Computed values

Formula	Symmetry	Case	Functional	Remark	Result
NaCa₃Zn₂ intermetallic	P4mm	on the lattice of SrCa3Zn2	PBEsol+U+SOC	-	electronic DOS in a window of about ±0.2 eV centered on the Fermi energy 0.759 states/eV per atom
TiIrHgAl	F-43m	-	LDA	-	electronic DOS in a window of about ±0.2 eV centered on the Fermi energy 0.545 states/eV per atom; mean Fermi velocity ⟨vF⟩ 2.528 10⁵ m/s
WRh₂ intermetallic	Immm	on the lattice of WCo2	PBEsol	-	electronic DOS in a window of about ±0.2 eV centered on the Fermi energy 0.786 states/eV per atom; mean Fermi velocity ⟨vF⟩ 4.889 10⁵ m/s
ordered Sn₀.₃₇₅Ge₀.₆₂₅	P4̄3m	-	vdW-DF-cx	-	electronic DOS in a window of about ±0.2 eV centered on the Fermi energy 0.084 states/eV per atom
W₂MoNi intermetallic	P4/mmm	-	HSE06	-	electronic DOS in a window of about ±0.2 eV centered on the Fermi energy 0.669 states/eV per atom; mean Fermi velocity ⟨vF⟩ 5.655 10⁵ m/s; Hill shear modulus 58.32 GPa; modulus of elasticity (Hill average) 163.9 GPa; elastic constant C11 303.8 GPa; elastic constant C12 272.9 GPa
PdNi2Al	P4/mmm	at 5 GPa	HSE06	-	electronic DOS in a window of about ±0.2 eV centered on the Fermi energy 0.229 states/eV per atom; spin polarization near the Fermi level 2.36 %; largest on-site spin moment 0.756 Bohr magnetons
NaMgAgF₆ (sodium magnesium silver fluoride)	P312	-	TASK	doubtful: a missing or small moment may come from starting with too little spin, or none	electronic DOS in a window of about ±0.2 eV centered on the Fermi energy 1.165 states/eV per atom
ScRh₂In intermetallic	Fm3̄m	-	r2SCAN+SOC	-	electronic DOS in a window of about ±0.2 eV centered on the Fermi energy 0.217 states/eV per atom; mean Fermi velocity ⟨vF⟩ 4.778 10⁵ m/s
In₂HgTe₂ (indium mercury telluride)	P2₁/m	-	PBEsol	-	electronic DOS in a window of about ±0.2 eV centered on the Fermi energy 0.376 states/eV per atom; Hill shear modulus 9.19 GPa; modulus of elasticity (Hill average) 25.40 GPa; Poisson's ratio (Voigt–Reuss–Hill average) 0.382; longitudinal acoustic velocity (polycrystalline average) 2.507 km s⁻¹; transverse wave speed cT in a polycrystalline solid 1.095 km s⁻¹
MgZnSi (magnesium zinc silicide)	P6̄2m	-	WC	-	electronic DOS in a window of about ±0.2 eV centered on the Fermi energy 0.278 states/eV per atom
Mo₂PtAu intermetallic	Cmmm	on the lattice of Nb2PtAu	r2SCAN	-	electronic DOS in a window of about ±0.2 eV centered on the Fermi energy 0.985 states/eV per atom; mean Fermi velocity ⟨vF⟩ 3.527 10⁵ m/s; isotropically averaged Drude plasma energy 5.648 eV; bulk resistivity × MFP, directional mean 7.768 10⁻¹⁶ Ω m²
Cu₂Ag intermetallic	Cmcm	on the lattice of Cu2In	vdW-DF3-opt1	-	electronic DOS in a window of about ±0.2 eV centered on the Fermi energy 0.321 states/eV per atom